Calculated properties

* Bi5AuCa8 (I-4), neutral Bi vacancy (V_Bi) (site 1 of 2), 28 atoms per supercell: optB86b-vdW theoretical widest DOS gap near the Fermi level EF 0.525 eV, theoretical energy gap between occupied and unoccupied states 0.000 eV
* chalcopyrite CdSiAs2 (I-42d), Au substituting for Cd, 1 in 10: r2SCAN total magnetization of the cell 0.926 μB, maximum local spin moment 0.142 μB
* La3Sr3Na3O2F16 (P1), middle pair: vdW-DF-cx (remark: doubtful: it includes the strain energy of another functional's geometry) energy change ΔE on forming the pair from isolated defects -0.011 eV
* In4Se3S (Pmm2), substitutional Sn on the In site (Sn_In) (site 4 of 4), substitution level 1/16: r2SCAN+D3(BJ) cell parameter a 4.001 Å, cell length b 16.75 Å, cell length c 6.941 Å, doped-site bond distance d_avg, averaged over the 4 nearest neighbours 2.731 Å, lattice volume change on a per-atom basis 0.860 %
* AlCo6Fe5(001) surface (Immm), 6.0 Å slab: r2SCAN WF 4.9 eV
* RbScF2Cl2 (P4/mmm), neutral Rb vacancy, 24-atom cell: r2SCAN average outward breathing displacement of the defect's nearest neighbours 0.060 Å, largest host-atom relaxation distance 0.066 Å
* PtCs2SSe (Imm2): HISS+SOC theoretical widest DOS gap near the Fermi level EF 2.661 eV, theoretical energy gap between occupied and unoccupied states 2.661 eV
* MoTaSe4, neutral Se vacancy (V_Se) (next to 1 Mo and 2 Ta) in a sheet, 36 atoms per supercell: MS0 DOS within ~0.4 eV of EF 0.386 states/eV per atom
* In6N2PAs3 (P1), substitutional C on the As site (C_As) (site 2 of 3), substitution level 1/6: PET-OMat-S (machine-learned potential) substitution energy E_sub 3.1 eV
* ScVO4 (P2/c), neutral V-on-Sc antisite, 48-atom cell, from the pure elements: r2SCAN+D3(BJ) energy of formation 3.8 eV
* NaGeP (P3m1), neutral Ge-on-P antisite defect (Ge_P), 72 atoms per supercell: PBEsol theoretical widest DOS gap near the Fermi level EF 0.380 eV, theoretical energy gap between occupied and unoccupied states 0.022 eV
* Ca3PbH2 (Cmcm), (110) surface, 13.9 Å film: HSEsol theoretical direct gap Eg,dir 0.361 eV